Simulation summary

compound; symmetry; method; result
Pt2CuAu8; C2/m; r2SCAN meta-GGA; "n(Pt 5d) per atom summed over filled states 9.2; centre of gravity of the occupied Pt 5d states with respect to the Fermi energy -2.57 eV; n(Cu 3d) per atom summed over filled states 9.8; centre of gravity of the occupied Cu 3d states with respect to the Fermi energy -2.27 eV; n(Au 5d) per atom summed over filled states 9.7; centre of gravity of the occupied Au 5d states with respect to the Fermi energy -4.40 eV"
NbRhSb; F-43m; r2SCAN meta-GGA; D(EF) 0.63 per eV per atom
VWNiIr; Pmmm; r2SCAN meta-GGA; average volume per atom 13 A^3/atom
Ni7AlSb2P2; I4/mmm; r2SCAN meta-GGA; "ε2^inter(3 eV) 11; ε2^inter(5 eV) 6.7"
cubic Rb2TeI6; -; r2SCAN+rVV10; "avg. Bader vol. (Rb) 32.6 Å3; avg. Bader vol. (Te) 22.5 Å3; avg. Bader vol. (I) 50.1 Å3"
Y4PdAl; F-43m; r2SCAN meta-GGA; "average Bader charge of Y 1.13 e; average Bader charge of Pd -2.57 e; average Bader charge of Al -1.70 e"
LiCuHfSeS2; Cmcm; r2SCAN meta-GGA; "Cu–S nearest-neighbor distance 2.25 Å; Cu–Se nearest-neighbor distance 2.42 Å; Hf–S nearest-neighbor distance 2.55 Å; Li–S nearest-neighbor distance 2.84 Å"
Fe3Se8; R-3; r2SCAN meta-GGA; average volume per atom 21 A^3/atom
Sm2Cu(SO4)2(TeO3)2; P-1; r2SCAN meta-GGA; "S–O nearest-neighbor distance 1.46 Å; Te–O nearest-neighbor distance 1.89 Å; Cu–O nearest-neighbor distance 1.94 Å; Sm–O nearest-neighbor distance 2.34 Å"
ScMg2Pd2; C2/m; r2SCAN meta-GGA; "n(Sc 3d) per atom summed over filled states 1.9; centre of gravity of the occupied Sc 3d states with respect to the Fermi energy -2.20 eV; n(Pd 4d) per atom summed over filled states 9.5; centre of gravity of the occupied Pd 4d states with respect to the Fermi energy -3.41 eV"
Sc3PdCu8; P3m1; r2SCAN meta-GGA; "hyperbolic spectral bandwidth Δ(ħω) 0.00 eV; mean imaginary dielectric constant ε₂ due to interband transitions at wavelengths of 800 to 2500 nm 48"
ScAuGa2; P4/mmm; r2SCAN meta-GGA; "n(Sc 3d) per atom summed over filled states 2.0; centre of gravity of the occupied Sc 3d states with respect to the Fermi energy -2.13 eV; n(Au 5d) per atom summed over filled states 9.5; centre of gravity of the occupied Au 5d states with respect to the Fermi energy -5.13 eV; n(Ga 4s) per atom summed over filled states 1.2; centre of gravity of the occupied Ga 4s states with respect to the Fermi energy -6.27 eV"